With PBEsol, we obtain for BaCa8Sr4 [C2/m, monoclinic] a DOS near EF (about ±0.4 eV) of 1.334 states/eV per atom.
With PBEsol, we obtain for Pd12V [Im-3, cubic] a DOS near EF (about ±0.4 eV) of 1.242 states/eV per atom.
Calculations on substitutional Zr on the Ru site (Zr_Ru) in B3Ru2 [P63/mmc, hexagonal] (site fraction 1/16) with r2SCAN+rVV10 yield a DOS near EF (about ±0.4 eV) of 0.220 states/eV per atom.
Calculations on substitutional Se on the P site (Se_P) in NNb2P [P63/mmc, hexagonal] (x_Se = 12.5%) with SCAN yield a DOS near EF (about ±0.4 eV) of 0.508 states/eV per atom.
With LDA, we obtain for substitutional Ru on the Ir site (Ru_Ir) in Co3FeIr4 [C2/m, monoclinic] (site fraction 1/16) a DOS near EF (about ±0.4 eV) of 1.458 states/eV per atom, a spin polarization ratio near the Fermi energy of 0.50 %, a total spin magnetic moment of the cell of 17.14 μ_B and a highest spin moment of any atom of 2.340 μ_B.
With r2SCAN, we obtain for substitutional Ir on the Ge site (Ir_Ge) in A15 triniobium germanide (x_Ir = 6.25%) a DOS near EF (about ±0.4 eV) of 0.942 states/eV per atom.
Calculations on Sc substituting for Zr in ZrNbCu2Si4 [P4mm] (1 in 4) with r2SCAN+SOC yield a DOS near EF (about ±0.4 eV) of 0.241 states/eV per atom.
With r2SCAN, we obtain for AgCu2LiO4 [Pmm2, orthorhombic] a DOS near EF (about ±0.4 eV) of 0.402 states/eV per atom.
Calculations on a neutral Sn vacancy (V_Sn) in AgPd5Sn3 [P63/mcm, hexagonal] (36-atom simulation cell) with TM yield a DOS near EF (about ±0.4 eV) of 0.429 states/eV per atom.
With HSE06, we obtain for substitutional Au on the Ag site (Au_Ag) in AgBa2NRh [P4/mmm, tetragonal] (site fraction 1/6) a DOS near EF (about ±0.4 eV) of 0.345 states/eV per atom.
Calculations on substitutional I on the Te site (I_Te) in 1T-silicon ditelluride (site fraction 1/36) with PBEsol+D3(BJ) (remark: doubtful) yield a DOS near EF (about ±0.4 eV) of 0.417 states/eV per atom.
Calculations on Mg4ScZn5 [P4/mmm, tetragonal] with HSE06 (remark: doubtful) yield a DOS near EF (about ±0.4 eV) of 0.319 states/eV per atom.
Calculations on a neutral S vacancy (V_S) in CSSc2 [R-3m, rhombohedral] (28-atom simulation cell) with r2SCAN yield a DOS near EF (about ±0.4 eV) of 0.199 states/eV per atom.
With LDA, we obtain for substitutional Ga on the Al site (Ga_Al) in Al2Sc2Zn [P4/mbm, tetragonal] (site fraction 1/16) a DOS near EF (about ±0.4 eV) of 0.548 states/eV per atom.
Calculations on TaV2Ir3Rh3Co3 [P-1] with BEEF-vdW yield a DOS near EF (about ±0.4 eV) of 0.833 states/eV per atom and an alloy formation enthalpy from the Pmmm parent compounds VIrRhCo and TaIrRhCo of 12.13 meV atom⁻¹.
With HSE06+D3(BJ), we obtain for substitutional Ta on the Zr site (Ta_Zr) (site 2 of 2) in MoS8WZr2 [Pm, monoclinic] (site fraction 1/8) a DOS near EF (about ±0.4 eV) of 0.319 states/eV per atom.
With r2SCAN+SOC, we obtain for substitutional Sn on the Al site (Sn_Al) in AlC2Ta2Ti [P63/mmc, hexagonal] (site fraction 1/8) a DOS near EF (about ±0.4 eV) of 0.275 states/eV per atom.
With HSE06, we obtain for a neutral Co vacancy in IrCoNiAl3 [Amm2] (24-atom cell) a DOS near EF (about ±0.4 eV) of 0.218 states/eV per atom, a spin polarization ratio near the Fermi energy of 23.26 %, a total spin magnetic moment of the cell of 3.63 μ_B and a highest spin moment of any atom of 1.422 μ_B.
Calculations on Ba2Rh [P-3m1, trigonal] with r2SCAN yield a DOS near EF (about ±0.4 eV) of 0.612 states/eV per atom.
With PBEsol, we obtain for Mn15N16Ru [Im-3m, cubic] (remark: not the ground state) a DOS near EF (about ±0.4 eV) of 0.645 states/eV per atom, a spin polarization ratio near the Fermi energy of -17.35 % and a highest spin moment of any atom of 2.490 μ_B.
With WC, we obtain for a neutral La vacancy (V_La) in Au4LaMgZn2 [R-3m, rhombohedral] (32-atom simulation cell) a DOS near EF (about ±0.4 eV) of 0.405 states/eV per atom.
With PBEsol, we obtain for the neutral O self-interstitial (O_i) in FeO8RuSr4 [Cmmm, orthorhombic] (28-atom simulation cell) a DOS near EF (about ±0.4 eV) of 0.373 states/eV per atom, a spin polarization ratio near the Fermi energy of -35.73 %, a total spin magnetic moment of the cell of 10.33 μ_B and a highest spin moment of any atom of 2.178 μ_B.
With rev-vdW-DF2, we obtain for substitutional Cd on the Pd site (Cd_Pd) in InPdSr [Pnma, orthorhombic] (site fraction 1/8) a DOS near EF (about ±0.4 eV) of 0.511 states/eV per atom.
With r2SCAN, we obtain for CaMgPd [Pnma, orthorhombic] a DOS near EF (about ±0.4 eV) of 0.392 states/eV per atom.
With SG4, we obtain for the neutral Ca self-interstitial (Ca_i) in Ca2Ir4P3Zn [P-4m2, tetragonal] (30-atom simulation cell) a DOS near EF (about ±0.4 eV) of 0.374 states/eV per atom.
With optPBE-vdW, we obtain for a neutral Ni vacancy (next to 8 Co and 4 Ni) in Co4Ni3Ag [P2/m] (32-atom cell) a DOS near EF (about ±0.4 eV) of 1.227 states/eV per atom, a spin polarization ratio near the Fermi energy of -71.60 %, a total spin magnetic moment of the cell of 33.36 μ_B and a highest spin moment of any atom of 1.742 μ_B.
With PBEsol, we obtain for zirconium trialuminide [C2/m, monoclinic] (remark: doubtful: it relaxed to a cell whose proportions differ from the given one's by over 8%) a DOS near EF (about ±0.4 eV) of 0.264 states/eV per atom.
Calculations on a neutral Sc-on-Sn antisite in MgSc2Sn2 [P4/mbm] (30-atom cell) with r2SCAN yield a DOS near EF (about ±0.4 eV) of 0.604 states/eV per atom.
With r2SCAN+SOC, we obtain for substitutional Cd on the Ag site (Cd_Ag) in AgBa2Zn3 [Fmmm, orthorhombic] (site fraction 1/4) a DOS near EF (about ±0.4 eV) of 0.708 states/eV per atom.
With LDA, we obtain for BTeZr2 [P63/mmc, hexagonal] a DOS near EF (about ±0.4 eV) of 0.456 states/eV per atom.
Calculations on P substituting for C (next to 6 Nb) in Nb3WAl2C2 [P3m1] (1 in 8) with mBEEF yield a DOS near EF (about ±0.4 eV) of 0.396 states/eV per atom.
Calculations on InPd2RhSn2Y3 [Cm, monoclinic] with PBEsol yield a DOS near EF (about ±0.4 eV) of 0.538 states/eV per atom.